Calculated properties

r2SCAN run on orthorhombic Ag₂AuBi₂ [Cmce, orthorhombic], +1.2% (100) biaxial strain (remark: doubtful) finished: density of states N(E) averaged over approximately E_F ± 0.2 eV = 0.407 states/eV per atom
PBEsol run on Heusler AlCrFe₂ finished: density of states N(E) averaged over approximately E_F ± 0.2 eV = 1.005 states/eV per atom, ⟨v_F⟩ = 1.282 10⁵ m/s, spin polarisation near the Fermi level = 81.59 %, largest single-site spin moment (m_max) = 0.952 μB
r²SCAN+rVV10 run on SrCaNb2O6 [Imm2] finished: density of states N(E) averaged over approximately E_F ± 0.2 eV = 0.288 states/eV per atom
rVV10 run on tetragonal Co₂InNi [I4/mmm, tetragonal], +2.4% (001) biaxial strain, out-of-plane dimension fixed finished: density of states N(E) averaged over approximately E_F ± 0.2 eV = 1.384 states/eV per atom, ⟨v_F⟩ = 2.157 10⁵ m/s, spin polarisation near the Fermi level = -73.92 %, largest single-site spin moment (m_max) = 1.459 μB, strain-induced change in total energy = 15.09 meV per atom, mean biaxial stress (tension positive) = 7.117 GPa